Calculated properties

An O atom (bonded to C; O-C 1.14 Å; one of 3 alike) of intact adsorbed Mo(CO)6 on bare β-Si3N4(0001) (coverage 0.67 per nm²) was studied in r2SCAN ΔSCF on r2SCAN+rVV10 geometries (remark: its lab check passed, but had no case like this; the surface is metastable, as it has a lower form; at best metastable, as a reacted form is lower), where its O 1s BE (vs. E_vac of the adsorbate-free surface, one-point calibration to experiment) equals 538.85 eV.
The band of the in-plane vibration of H bonded to three Mo (mixed with the up-and-down vibration of H bonded to three Mo; the higher in wavenumber of 2 such; 2 modes per cell) at the reacting site after the step H2 → H* + H* (H2 dissociates at a bond to H) on O-covered Mo(110) (2×1, 0.5 ML, threefold hollows) (1.1 nm² cell) was studied in r2SCAN+rVV10 (remark: such values missed their lab check in r2SCAN+rVV10; the product may have lower forms), where its min. harmonic freq. in the band equals 826 cm-1 and its max. harmonic freq. in the band equals 858 cm-1.
Within DD-PBE0 on HSE06 geometries, Mo on Ga's site in wurtzite GaN (P63mc) (charge +2, spin 1/2, about Cs symmetry, nucleus: Ga with 4 N at 1.93 to 2.03 Å, 3.26 Å from the atom with the most spin, mean of 2 alike) (remark: the isotropic part lacks core polarization) is found to have a gallium-69 contact hyperfine constant of 56.9 MHz and a ⁶⁹Ga anisotropic hyperfine parameter b (A∥ = a + 2b) of 4.84 MHz.
Within RPBE//rev-vdW-DF2, the reaction Ni(CH2CHCH2)* + O* → Ni* + CH2CHCH2O* on Ni(111) (remark: this method puts whole depositions too far uphill) is found to have a reaction energy for separately adsorbed reactants and products of 1.27 eV.
An In atom (bonded to 5 O; 3.57 Å from the defect) at an O vacancy holding one H (charge +1; as H on metal; the missing O was bonded to 2 In and 2 Zn; nearest metals Zn at 2.0 Å, In at 2.1 Å, Zn at 2.1 Å, In at 2.5 Å and Zn at 2.9 Å) in non-crystalline In-Zn oxide of metal composition In:Zn = 1:2 was studied in LAK on r2SCAN geometries (remark: such values missed their lab check, which had only other elements; a learned potential made the glass), where its ¹¹⁵In quadrupolar coupling constant C_Q equals -185 MHz.
An O atom (bonded to 2 In and 1 Ga at 1.91 to 2.41 Å) in In-Ga-Zn oxide (amorphous, 2:1:3 metal atomic ratio) (defect-free, quenched sample 5) was studied in r2SCAN with semicore states (remark: such values missed their lab check; a learned potential made the glass), where its electric quadrupole coupling constant C_Q of the O-17 nucleus equals 5.77 MHz.
Within r2SCAN+rVV10, the etch step (*NH)2(*O)SiF + HCl(g) → (*NH)2SiClF + *OH (HCl breaking the Si-O back bond) on a-Si2N2O (1.7 NH2 nm⁻², 3.4 OH nm⁻², 3.4 NH nm⁻²) (at the Si that starts bonded to F at 1.59, O at 1.64, N at 1.69 and N at 1.71 Å, whose 1.64 Å bond breaks, 1.18 nm² cell) (remark: one patch of a glass that a learned potential made; one site of one small amorphous model; the surface is metastable, as it has a lower form) is found to have a Si-Cl distance at the transition state (a bond that the reaction forms) of 2.36 Å, a O-H distance at the transition state (a bond that the reaction forms) of 0.98 Å, a scissile Cl–H bond length in the transition structure of 2.46 Å and a scissile Si–O bond length in the transition structure of 1.97 Å.
H scission step BHOC(CH3)(CHC(CH3)(O))* → BOC(CH3)(CHC(CH3)(O))* + H* on the (100) facet of Rh was studied in optB88-vdW//rev-vdW-DF2 (remark: not checked against measurements; a bond is so stretched that an adsorbate may be little more than its pieces), where its reaction energy for separately adsorbed reactants and products equals -0.87 eV.
Within DFT-HSE06, N on O's site next to Sn on Ga's site in beta-Ga2O3 (C2/m) (charge +1, spin 1/2, on the Ga site with 6 O at a mean 2.00 Å and the O site with 3 Ga at a mean 1.87 Å, about Cs symmetry, nucleus: Sn with 5 O at 2.03 to 2.11 Å and 1 N at 2.05 Å, part of the defect, 2.05 Å from the atom with the most spin) is found to have a spin density integrated over the atom's Voronoi cell of -0.003 electrons, an integrated s spin density inside the atomic PAW sphere of -0.007 electrons, a p-projected spin magnetization within the atom's PAW sphere of -0.008 electrons, a d-orbital spin population in the atom's PAW sphere of 0.004 electrons and a f-orbital spin population in the atom's PAW sphere of 0.005 electrons.
the first transition state in the wet etching of SiO2 by F⁻(aq), modeled as Si-O bond breaking in the SiF3-OSiH3 cluster (no further explicit waters, etchant at 1 mol/L, associative path; at this point: Si-F forms) was studied in B3LYP-D4/C-PCM (remark: the vibrations don't confirm a saddle), where its Si(central)–O(leaving) bond length equals 1.582 Å, its abs(ν_imag) equals 29 cm-1, its Si-F distance (forming bond) equals 3.246 Å and its ∠(incoming group···central atom–leaving group) equals 179 deg.
Within PBEsol ΔSCF on r2SCAN geometries, a phosphorus–silver defect pair (P_Te–Ag_Cd) in zinc-blende CdTe (charge +2, atom: P with 1 Ag at 2.33 Å and 2 Te at 2.58 Å, part of the defect) (remark: such values missed their lab check, which had only other elements) is found to have a P 2p binding energy minus that of phosphorus substituting for tellurium in charge state -1 of 1.97 eV.
Within DFT-r2SCAN, carbon on the oxygen site (C_O) in α-Al2O3 (remark: the spin is unsure) is found to have a local magnetic moment on the C atom in charge state +5, within its PAW sphere of 0.37 Bohr magnetons.
Within r2SCAN ΔSCF, a Zn atom (neighbours O at 2.00, 2.02, 2.05 and 2.11 Å; H at 1.72 Å; nearest metal In at 2.81 Å; 1.72 Å from the defect) at interstitial H (charge -1; as H on metal; nearest metals Zn at 1.7 Å, In at 1.8 Å, Zn at 2.8 Å, Ga at 3.1 Å and In at 3.2 Å) in In-Ga-Zn oxide (amorphous, 3:1:1 metal atomic ratio) (remark: not checked against measurements; a learned potential made the glass; usually not the lowest form at this charge; without the cell's charged background, about 0.2 eV higher per unit of positive charge) is found to have a Zn 2p core-level shift (CLS) from the mean Zn binding energy in the pristine film of 0.13 eV.
a V_O–2H complex near the o-HfO2(100)/a-SiO2 interface (0.7 Å into the orthorhombic HfO2 from interface 1) was studied in DFT-r2SCAN (remark: one site in one model; the same calculation in HSE06 missed its lab check), where its ε(+2/0) − E_VBM (orthorhombic HfO2) equals 3.51 eV.
The etch step (*O)2Si(OH)2 + H2O(g) → (*O)Si(OH)3 + *OH (H2O breaking the Si-O back bond; once the site has reacted with 1 H2O) on α-cristobalite SiO2 (101) slab, NH2 coverage 4.9 nm⁻² (1.63 nm² cell) was studied in r2SCAN+rVV10 (remark: the surface is metastable, as it has a lower form; charges from the smooth valence density), where its total Bader charge Q of the gas-derived atoms in the TS structure equals -0.07 e and its net Bader charge on the atoms originating from the gas, with the products adsorbed equals -0.12 e.
vacancy-compensated Sr-doped Hf0.5Zr0.5O2 in the antipolar Pbca structure, 6.25% Sr on cation sites, 3.12% V_O on O sites (clamped to the polar phase's (111) plane at 0% biaxial strain, in its own lowest orientation, one quasi-random Hf15Zr15Sr2O62 cell) was studied in r2SCAN+rVV10, where its effective coordination number (ECN) of O equals 3.3 and its mean bond distance of O to its bonded neighbours equals 2.136 Å.
The reaction Fe(CH3)2* + F* + Al(CH3)3(g) → Fe(CH3)3* + AlF(CH3)2(g) at a top Fe atom (originally bonded to 5 F) on FeF3(01-12) at its fivefold site (1.33 nm² cell) was studied in rev-vdW-DF2//r2SCAN+rVV10 (remark: not checked against measurements; a state may be metastable; its electronic state is in doubt), where its ΔE of ligand uptake equals -0.90 eV.
Within G0W0@ωB97X-D3(BJ)//ωB97X-D3(BJ), gaseous RuI(CO) (name: carbonyliodoruthenium) (remark: not checked against measurements; a ground state's spin is unsure) is found to have a binding energy of the occupied level numbered 1 from the HOMO, degenerate sets counted once of 8.6 eV, a binding energy of the occupied level numbered 2 from the HOMO, degenerate sets counted once of 8.8 eV, a binding energy of the occupied level numbered 3 from the HOMO, degenerate sets counted once of 9.6 eV, a binding energy of the occupied level numbered 4 from the HOMO, degenerate sets counted once of 10.0 eV, a binding energy of the occupied level numbered 5 from the HOMO, degenerate sets counted once of 10.5 eV and a binding energy of the occupied level numbered 6 from the HOMO, degenerate sets counted once of 10.8 eV.
An H atom (neighbours Ga at 1.65 Å (which has 3 O), Zn at 1.76 Å (3 O); nearest O at 2.59 and 2.68 Å) at an O vacancy holding one H (charge 0; as H on metal; the missing O was bonded to 2 Ga and 1 Zn; nearest metals Zn at 1.7 Å, Ga at 1.9 Å, Ga at 1.9 Å, Ga at 3.1 Å and Zn at 3.3 Å) in In-Ga-Zn oxide (amorphous, 1:2:1 metal atomic ratio) was studied in DFT-r2SCAN (remark: not checked against measurements; a learned potential made the glass; it may ionize in a larger cell; this form is never the stable one in HSE06), where its ¹H isotropic hyperfine parameter a equals 138 MHz, its smallest-magnitude eigenvalue of the ¹H hyperfine matrix equals 129 MHz, its principal hyperfine parameter Aii of ¹H (second largest in magnitude) equals 131 MHz and its largest-magnitude principal value of the ¹H hyperfine tensor equals 154 MHz.
Within PW6B95-D3(BJ)//ωB97X-D3(BJ), the gas-phase abstraction Rh(C2H4)2(acac) + Br → Rh(CH3C(O)CHC(CH2)O)(C2H4)2 + HBr (acac: acetylacetonate) (remark: the same calculation in ωB97M-V missed its lab check on activation energies; the saddle lies below the separated products) is found to have an activation enthalpy at 298 K relative to the separated reactants on the doublet surface of 20.0 kJ mol⁻¹.
Within ωB97M-V/SMD//B3LYP-D4, Hf–O bond cleavage in Hf(OH)3-OHf(OH)3 (a cluster model of HfO2) by H3PO4 in aqueous solution (no further explicit waters, etchant at 1 mol/L, a path on which the metal first binds the new group) (remark: this method missed its lab check; the metal has fewer neighbors than in many solids, so may react far more easily than its film; the metal may hold too few waters; ωB97M-V's barriers on metals are below measured ones; forms with a further bridge, which can be much lower, were left out) is found to have an effective activation Gibbs energy at 25 °C (maximum rise above the lowest preceding minimum, reactants and off-path minima included) of 64.8 kJ mol⁻¹ and a log10 k (Eyring, per bond, k in s⁻¹, 25 °C, 1 M etchant) of 1.4.
Within PBE0-D3(BJ)//ωB97X-D3(BJ), the exit-channel complex of the gas-phase Ga(CH3)3 + BBr3 → Ga(CH3)2Br + BBr2CH3 ligand exchange (singlet) (remark: not checked against measurements) is found to have a ΔH_298 with respect to the isolated reactants of -156.3 kJ mol⁻¹.
Within DFT-HSE06, an O vacancy with added NH near the interface of amorphous Al2O3 on amorphous In3GaZn2O8 (0.4 Å into the amorphous In3GaZn2O8 from interface 1) (remark: one site in one model; a lower structure may be missing; its depth differs with its charge; not checked against measurements) is found to have an EB vs. free NH radical, positive if bound, constant charge +2 of 1.62 eV.
one adsorbed Nb atom on an Co(0001) substrate (unreacted with the surface) was studied in r2SCAN+rVV10 (remark: this method missed its lab check), where its adsorption energy relative to the isolated gas-phase atom (positive = exothermic) equals 5.51 eV.